Calculated properties

Task: estimate the DFT (r2SCAN) result for thortveitite-type Mn$_2$V$_2$O$_7$ (uniaxial strain ∥ [100]: +3%, transverse dimensions constant) (remark: doubtful).
Answer: directionally averaged hole effective mass (harmonic mean) 0.810 m0

Task: estimate the rSCAN result for rock-salt NaBr [Fm$\bar{3}$m] (at a pressure of 1.5 GPa).
Answer: directionally averaged hole effective mass (harmonic mean) 0.951 m0

Task: estimate the DFT (r2SCAN) result for ScZnInO$_4$ [R3m] ((11$\bar{2}$0) biaxial strain, ε = +2.25%).
Answer: directionally averaged hole effective mass (harmonic mean) 1.779 m0, strain-induced change in total energy 8.278 meV/atom and mean biaxial stress (tension positive) 4.867 GPa

Q: What does AM05 give for cubic RbPbI$_3$ (lattice parameters set to CsPbI$_3$ values)?
A: The directionally averaged hole effective mass (harmonic mean) is 0.137 m0.

Task: estimate the PBE+D3 result for MgZnTe$_2$ [P3m1] ((0001) biaxial strain, ε = +1.2%).
Answer: directionally averaged hole effective mass (harmonic mean) 0.310 m0, strain-induced change in total energy 2.063 meV/atom and mean biaxial stress (tension positive) 0.913 GPa

Task: estimate the DFT-PBEsol result for TiSn$_3$S$_8$ [R$\bar{3}$m] (lattice parameters set to ZrSn$_3$S$_8$ values).
Answer: directionally averaged hole effective mass (harmonic mean) 0.988 m0

Task: estimate the DFT (LDA) result for CdZnGa$_4$O$_8$ [F$\bar{4}$3m] ((110) biaxial strain, ε = -3.6%) (remark: doubtful).
Answer: directionally averaged hole effective mass (harmonic mean) 1.761 m0

Task: estimate the DFT-PBE result for ScInN$_2$ [R3m].
Answer: directionally averaged hole effective mass (harmonic mean) 0.935 m0, Hill shear modulus 46.47 GPa, isotropic Young's modulus in the Voigt–Reuss–Hill (VRH) scheme 124.6 GPa, elastic stiffness coefficient c$_{11}$ 216.9 GPa and elastic stiffness coefficient c$_{12}$ 101.6 GPa